rev-vdW-DF2 run on AlH(CH3)Cl surface species on an Al3Ti(110) slab with aluminum termination (remark: this method missed its lab check; some starts fell apart, so it may be short-lived) finished: ΔE_ads (negative for stable adsorption) = -1.79 eV, reaction energy to form it from solid aluminum and gaseous CH4, HCl and H2 = -1.82 eV
B2GP-PLYP-D3(BJ)//ωB97X-D3(BJ) run on gas-phase dissociative electron attachment e⁻ + PhNO2 → Ph⁻ + NO2, parent molecule: nitrobenzene (remark: not checked against measurements) finished: Eth (thermochemical, 0 K) = 2.01 eV
PBEsol ΔSCF on r²SCAN+rVV10 geometries run on bare CoSi2(111), ending in a Si-Co-Si trilayer, surface Co atom (bonded to H and 7 Si, and to B of the adsorbate; 0.4 Å below the adsorbate-free surface's top heavy atom) beside reacted B2H6 (split into B2H5 (on Co and Si) and H (on Co)), coverage 0.91 per nm² (remark: its lab check passed, but had no case like this; other products may be lower) finished: Co 2p3/2 relative binding energy (substrate line set to zero) = 0.04 eV
r2SCAN meta-GGA run on amorphous In-Ga-Zn-O (In:Ga:Zn = 2:2:1), O atom (bonded to 1 In and 2 Ga; 2.60 Å from the defect) at interstitial H (charge -1; as H on metal; nearest metals Ga at 1.5 Å, Ga at 2.5 Å, In at 2.6 Å, In at 3.0 Å and In at 3.1 Å) (remark: not checked against measurements; a learned potential made the glass; usually not the lowest form at this charge; includes a lasting rearrangement of the glass; without the cell's charged background, about 0.2 eV higher per unit of positive charge; with the core hole its sign may differ) finished: initial-state oxygen 1s core-electron binding energy minus its mean value in the film without defects = 0.07 eV, initial-state contribution to the O 1s binding energy shift, referenced to the same atom with no defect present = -0.47 eV
r²SCAN+rVV10 run on single Sb adatom on a freestanding 1T-SnSe2 monolayer (remark: depends on the cell's size; not checked against measurements) finished: binding energy of the free neutral atom to the sheet (positive if bound) = 1.79 eV
r²SCAN ΔSCF run on amorphous InGaZnO4 generated with a cooling rate of 270 K/ps, nearest metal to an H on metal at an O vacancy holding one H (charge +1) (remark: not checked against measurements; a learned potential made the glass; without the cell's charged background, about 0.2 eV higher per unit of positive charge; some sites include a lasting rearrangement of the glass) finished: Zn 2p binding energy minus its mean value in the defect-free film (minimum over 8 Zn sites) = -0.16 eV, Eb(Zn 2p, highest of 8 Zn sites) − Eb(Zn 2p, defect-free film mean) = 0.87 eV
B2GP-PLYP-D3(BJ)//ωB97X-D3(BJ) run on gaseous AlMe2Cl, name: chlorodimethylaluminium (DMAC) (remark: not checked against measurements) finished: EA (adiabatic) = 0.29 eV, anion vertical electron detachment energy (VEDE) = 1.22 eV
transition-state theory on PBE0-D3(BJ) run on the gas-phase reaction PBr3 + NH3 → PBr2(NH2) + HBr (remark: not checked against measurements; the barrier from the reactants' complex may be much higher) finished: lg(k′/s⁻¹) at 200 °C and 100 Pa coreactant partial pressure, pseudo-first-order = 0.3, lg(k′/s⁻¹) at 300 °C and 100 Pa coreactant partial pressure, pseudo-first-order = 0.7, lg(k′/s⁻¹) at 400 °C and 100 Pa coreactant partial pressure, pseudo-first-order = 1.0
DFT-LDA run on perovskite SrTiO3 with 4 Ca for Sr in 8 formula units, one quasi-random cell, (001) film at +1% biaxial strain, space group Pm, pseudocubic axes a ≤ b (remark: the same calculation in r2SCAN+rVV10 missed its lab check; the perovskite cell's tilts and polarity may come from its cation order; for one orientation of the dopants; the cell is polar, so this may be a frozen ferroelectric's response; r2SCAN+rVV10 missed a lab check of how strain shifts anatase's soft mode; omits the quantum motion that keeps real SrTiO3 non-polar) finished: soft TO mode frequency for E ∥ a = 129 cm^-1, polar soft-mode frequency ωSM along b = 61 cm^-1, frequency of the soft mode polarized along c = 103 cm^-1, fraction of the a-axis ionic permittivity due to the soft mode = 0.12, soft-mode fraction of the ionic dielectric constant along b = 0.59, soft-mode fraction of the ionic dielectric constant along c = 0.24
HSE06 on r²SCAN geometries run on a-Ga-Zn-O (cation ratio Ga:Zn = 1:2), O atom (bonded to 2 Ga and 1 Zn; 3.82 Å from the defect) at an O vacancy holding two H (charge +2; as one H on metal and a hydroxyl; the missing O was bonded to 2 Ga and 1 Zn; nearest metals Ga at 1.8 Å, Ga at 1.9 Å, Zn at 2.3 Å, Zn at 2.7 Å and Zn at 3.6 Å) (remark: such values missed their lab check; a learned potential made the glass) finished: ¹⁷O quadrupole coupling constant (C_Q) = 5.92 MHz
r²SCAN+rVV10 run on α-cristobalite SiO2(101) terminated by 4.9 non-geminal single silanol groups per nm², reaction O-Zr(NEtMe)3* + NH3 → O-Zr(NH2)(NEtMe)2* + HNEtMe (co-reactant's ligand exchange; following O-H* + Zr(NEtMe)4 → O-Zr(NEtMe)3* + HNEtMe; the grafted Zr is bonded to one O and one OH of the surface), lateral cell area of 1.63 nm² (remark: this method missed its lab check on barriers; a lower path may exist) finished: ΔE‡ (from the adsorbed state) = 0.57 eV, saddle-point energy relative to the separated reactants = -0.24 eV, Eb,rev from an intermediate state = 0.26 eV, Ea,overall incl. desorption (largest energy increase from any state to a later one) = 1.42 eV
transition-state theory on ωB97M(2)//PBE0-D3(BJ) run on the gas-phase reaction Co(MeCp)(cod) + NH3 → Co(NH2)(cod) + MeCpH, cod: 1,5-cyclooctadiene (remark: not checked against measurements; the saddle lies below the separated products; far from the other functionals; a ground state's spin is unsure; the products need a change of spin; the barrier from the reactants' complex may be much higher) finished: lg(k′/s⁻¹) at 200 °C and 100 Pa coreactant partial pressure, pseudo-first-order = -29.3, lg(k′/s⁻¹) at 300 °C and 100 Pa coreactant partial pressure, pseudo-first-order = -22.2, lg(k′/s⁻¹) at 400 °C and 100 Pa coreactant partial pressure, pseudo-first-order = -18.1